the gas-phase ligand exchange MoO2I2 + SiH3N(CH3)2 → MoO2(N(CH3)2)I + SiH3I by ωB97X-D3(BJ) => singlet TS entropy relative to isolated reactants (T = 298 K, p = 1 bar) -200.2 J/(mol K), ΔZPE‡ (singlet, relative to separated reactants) 4.9 kJ/mol
diamond cubic silicon (Fd-3m), technetium at an interstitial site (Tc_i), total magnetization (μB): 1 for q = 0, 2 for q = -1 by DFT-HSE06 => (0/1-) thermodynamic transition level above the valence band edge 0.97 eV, (0/1-) thermodynamic transition level below the conduction band edge 0.17 eV
the gas-phase oxidative addition CuCp + Si2H6 → Cu(SiH3)2Cp by transition-state theory with Eckart tunneling on CCSD(T)//ωB97X-D3(BJ) (remark: the same calculation in ωB97M-V missed its lab check on rates; in ωB97M-V at 300 °C it's limited by collisions, so only an upper bound; overstated, as the saddle lies below the reactants; may be far slower at low pressure; its basis overbinds saddles with such heavy atoms, so the barrier is probably too low) => base-10 logarithm of the limiting high-pressure rate constant k∞ in cm³ molecule⁻¹ s⁻¹ at 100 °C -9.5, base-10 logarithm of the limiting high-pressure rate constant k∞ in cm³ molecule⁻¹ s⁻¹ at 200 °C -9.4, base-10 logarithm of the limiting high-pressure rate constant k∞ in cm³ molecule⁻¹ s⁻¹ at 300 °C -9.4, base-10 logarithm of the limiting high-pressure rate constant k∞ in cm³ molecule⁻¹ s⁻¹ at 400 °C -9.3
the gas-phase ion-pair formation e⁻ + SiF(NMe2) → Si(NMe2)⁺ + F⁻ + e⁻ by B2GP-PLYP-D3(BJ)//ωB97X-D3(BJ) (remark: not checked against measurements) => Eth (thermochemical, 0 K) 9.27 eV
third transition state in the aqueous cleavage of the Sn-O bond of Sn(OH)3-OGa(OH)2(H2O) (a cluster model of an oxide of In, Ga, Zn or Sn, such as IGZO or ITO) by HF with H3O⁺, 3 further explicit waters, etchant at 1 mol/L, its parts already together, a path on which the metal first binds the new group; at this point: Sn-O breaks by ωB97M-V/SMD//B3LYP-D4 => bond order (Wiberg) of the Sn–O linkage to the departing fragment 0.03, IAO net charge q(Sn) of the central atom 2.04 e, IAO partial charge of the leaving oxygen atom -0.72 e
the (10-14)[1-210] symmetric tilt grain boundary in hcp Ti by DFT-r2SCAN => nearest-neighbor Ti-Ti distance (shortest) 2.53 Å
amorphous InGaZnO4 of low density (4.75 g/cm³), In atom (neighbours O at 2.05, 2.06, 2.07 and 2.11 Å; nearest metal Ga at 2.89 Å; 2.97 Å from the defect) at an O vacancy (charge +2; the missing O was bonded to 2 In and 2 Zn; nearest metals Zn at 1.9 Å, Zn at 2.3 Å, In at 2.3 Å, In at 3.0 Å and Zn at 3.3 Å) by HSE06 ΔSCF on r²SCAN geometries (remark: not checked against measurements; a learned potential made the glass; the structure isn't a minimum in HSE06; includes a lasting rearrangement of the glass; without the cell's charged background, about 0.2 eV higher per unit of positive charge) => ΔEB(In 3d) with respect to the pristine-film In average 0.09 eV
amorphous In-Ga-Zn-O (In:Ga:Zn = 1:3:2), O atom (bonded to 2 In, 1 Ga and 1 Zn; to 1 In, 1 Ga and 1 Zn without the defect; 3.44 Å from the defect) at interstitial H (charge -1; as a hydroxyl; nearest metals Ga at 2.4 Å, Zn at 2.5 Å, In at 3.1 Å, Ga at 3.4 Å and Zn at 3.7 Å) by DFT-r2SCAN (remark: not checked against measurements; a learned potential made the glass; it may ionize in a larger cell; metals trap two of the electrons, and in HSE06 such forms are almost never as stable as charge +1; without the cell's charged background, about 0.2 eV higher per unit of positive charge; with the core hole its sign may differ) => initial-state O 1s core-level shift (CLS) from the mean O binding energy in the defect-free film -0.37 eV, initial-state O 1s core-level binding energy shift relative to the same atom in the defect-free structure 0.12 eV
gaseous Hf(NMe2)2(NEtMe), name: bis(dimethylamido)(ethylmethylamido)hafnium by ωB97X-D3(BJ) => net atomic charge of hafnium in the Hirshfeld scheme 0.47 e, Hirshfeld charge on each NMe2 ligand -0.16 e, net Hirshfeld charge on the ethylmethylamide ligand -0.15 e, spin population (Hirshfeld) of the hafnium atom 0.91, Hirshfeld spin population on each NMe2 ligand 0.03, Hirshfeld spin population on the NEtMe ligand 0.03
fourth intermediate in the aqueous cleavage of the Si-O bond of Si(OSiH3)2F-OSiH3 (a cluster model of SiO2) by NH3, 3 further explicit waters, etchant at 1 mol/L, associative path; at this point: adduct by B3LYP-D4/C-PCM => d(Si–O) for the bond to the leaving group 1.965 Å, interatomic distance between Si and N in the new bond 1.962 Å, angle between the newly formed bond and the leaving-group bond 85 deg
Mo2GaC MAX phase (P63/mmc), r2SCAN structure by r²SCAN+SOC => ρ₀λ product along a (constant mean free path approximation) 7.67 ×10⁻¹⁶ Ω m², c-axis ρ₀λ figure of merit in the constant-mean-free-path approximation 17.9 ×10⁻¹⁶ Ω m², ρλ product (constant mean free path, from the direction-averaged conductivity) 9.48 ×10⁻¹⁶ Ω m²
non-crystalline HfO2 with 6.7 surface OH groups per square nanometer, reaction Hf(NMe2)4 → HfC8H24N4(H)* (in which the surface's O-H bond parts, with what it took from the surface in brackets; Hf(NMe2)4 = tetrakis(dimethylamido)hafnium) at a full inhibitor layer of trimethoxy(phenyl)silane (bound by SiPh(OMe)3 + H* → SiC8H11O2* + CH4O; 2.5 per nm²), in-plane cell area 1.19 nm² by HSE06-D3(BJ)//r²SCAN+rVV10 (remark: not checked against measurements; a product has no bond to the surface, and might desorb; a surface atom is drawn up, over an unknown barrier; one patch of a glass that a learned potential made) => energy change of reaction from isolated reactants to adsorbed products 0.81 eV
CoCp2 adsorbed on Co/Si-terminated CoSi(100) by rev-vdW-DF2 => ΔE_ZPE upon adsorption 0.08 eV, net atoms-in-molecules (AIM) charge of the adsorbate 0.26 e, adsorption-induced work function change at a coverage of one adsorbate per 1.56 nm² -1.31 eV, highest harmonic wavenumber of the adsorbate 3157 cm⁻¹
non-crystalline TiO2 with 4.1 surface OH groups per square nanometer, reaction Ru(chd)(CO)3 → Ru(chd)(CO)2* + CO (Ru(chd)(CO)3 = tricarbonyl(1,3-cyclohexadiene)ruthenium), 1.46 nm² supercell, gas pressure 10 Pa by transition-state theory on rev-vdW-DF2//r²SCAN+rVV10 (remark: this method missed its lab check on sticking probabilities; a lower path may exist; one patch of a glass that a learned potential made) => Arrhenius activation energy for reaction from the adsorbed state (250 °C) 1.71 eV, log10(k/s⁻¹) from the adsorbed state at 250 °C -3.3, log10(k_−1/s⁻¹) for the reverse step at 250 °C 8.6, log10 of the reactive uptake coefficient at 250 °C -14.6
an isolated pair of neutral H and Au atoms, lowest electronic state found, relative to the separate atoms by scalar-relativistic LDA (remark: not checked against measurements) => pair potential V(r) at r = 0.07 Å 8519.5 eV, pair potential V(r) at r = 0.1 Å 4844.6 eV, pair potential V(r) at r = 0.125 Å 3306.6 eV, pair potential V(r) at r = 0.15 Å 2357.6 eV, pair potential V(r) at r = 0.2 Å 1306.7 eV, pair potential V(r) at r = 0.25 Å 798.0 eV
amorphous In-Ga-Zn-O (In:Ga:Zn = 2:1:1), Zn atom (neighbours O at 1.90, 1.98 and 1.99 Å; H at 1.80 Å; nearest metal Zn at 2.70 Å; 1.8 Å from the defect) at an O vacancy holding one H (charge 0; as H on metal; the missing O was bonded to 1 In, 1 Ga and 1 Zn; nearest metals Zn at 2.0 Å, Ga at 2.2 Å, In at 2.2 Å, Ga at 3.0 Å and Zn at 3.5 Å) by LAK on r²SCAN geometries (remark: a learned potential made the glass; the structure isn't a minimum in HSE06; it may ionize in a larger cell; this form is never the stable one in HSE06) => integrated s spin density within the atom's PAW sphere 0.007 electrons, atomic p spin population (PAW sphere) 0.013 electrons, nd↑ − nd↓ in the atom's PAW sphere 0.005 electrons
pair of bare Ru(0001) and, as its reference, amorphous HfO2 with 6.7 OH/nm², initial uptake of tetrakis(tert-butoxo)hafnium after the inhibitor bis(dimethylamino)dimethylsilane (100 Pa; a full layer wherever it stays), 10 Pa precursor partial pressure by transition-state theory on optB88-vdW//r²SCAN+rVV10 (no better than guessing on published processes) (remark: r2SCAN+rVV10 missed its lab check on sticking probabilities; first steps on ideal surfaces, not a film's selectivity; one patch of a glass that a learned potential made; this approach missed its lab check on selectivity; uptake on HfO2 is rough; uptake on Ru(0001) may be too high) => log10(R_Ru(0001)/R_HfO2) for uptake at 250 °C -7.6, log10(R_Ru(0001)/R_HfO2) for uptake at 350 °C -6.5
gas-phase reaction Si(CH3)3(OCH3) + B(OH)(OSiH3)2 → Si(CH3)3(OB(OSiH3)2) + CH3OH, second reactant: a molecular model of boron's hydroxyl; surface modeled: silica by transition-state theory with Eckart tunneling on ωB97M-V//ωB97X-D3(BJ) (remark: not checked against measurements) => log10 of the fraction of collisions leading to reaction at 100 °C (high-pressure limit) -21.9, log10 of the fraction of collisions leading to reaction at 200 °C (high-pressure limit) -18.8, log10 of the fraction of collisions leading to reaction at 300 °C (high-pressure limit) -16.8, log10 of the fraction of collisions leading to reaction at 400 °C (high-pressure limit) -15.3
AlH(acac) adsorbed on Al-terminated θ-CuAl2(001), acac: acetylacetonate by optB88-vdW//rev-vdW-DF2 (remark: the same calculation in rev-vdW-DF2 missed its lab check; the surface itself rearranges) => ΔEf [Al(s), CH4(g), H2O(g), H2(g) reference] 1.70 eV
gaseous ZnCl2(OH2)⁺, doublet, cation of: aquadichlorozinc by ωB97X-D3(BJ) => distance from central Zn to ligand Cl 2.187 Å, d(Zn–O) 1.936 Å, Cl–Zn–Cl interatomic angle 78 deg, θ(Cl–Zn–O) 141 deg
amorphous In-Ga-Zn-O (In:Ga:Zn = 1:3:6), Zn atom (bonded to 4 O; 3.60 Å from the defect) at an O vacancy (charge 0; the missing O was bonded to 2 Ga and 2 Zn; nearest metals Ga at 1.4 Å, Ga at 1.6 Å, Zn at 2.1 Å, Zn at 2.5 Å and Zn at 3.3 Å) by DFT-r2SCAN (remark: not checked against measurements; a learned potential made the glass; with the core hole its sign may differ) => initial-state Zn 1s core-level shift (CLS) from the mean Zn binding energy in the defect-free film -0.38 eV, initial-state Zn 1s core-level binding energy shift relative to the same atom in the defect-free structure -0.11 eV
P42/nmc tetragonal Hf0.5Zr0.5O2, Gd on 6.25% of cation sites, compensating O vacancies on 1.56% of O sites, in-plane lattice fixed to the polar phase's (111) plane at +3% biaxial strain, most stable orientation of this phase, one Hf15Zr15Gd2O63 special quasirandom structure by r²SCAN+rVV10 (remark: the tetragonal cell is distorted, and is tetragonal only on average) => O effective coordination number 3.3, average bond length of O 2.151 Å
the reaction MoOCl4* → MoCl4* + O* on Mo(110) precovered with 5.3 H per nm², 1.12 nm² cell by RPBE//rev-vdW-DF2 (remark: an adsorbed state may be short-lived; it may split as it lands; the saddle has no imaginary mode on a rigid slab; the top lies below the separated reactants or products) => energy barrier for the surface reaction from the adsorbed initial state -0.03 eV
SiO2 film on Si3N4, Si atom (bonded to 4 N at 1.74 to 1.80 Å; 6.8 Å into the amorphous Si3N4 from the interface) in a stack by r²SCAN ΔSCF on HSE06 geometries (remark: atoms' shifts narrowly missed their lab check; one small model of the interface; the frozen core made Si's shifts 12% too large in test molecules) => silicon 2p binding energy minus its average over the interior of the amorphous Si3N4 layer 0.31 eV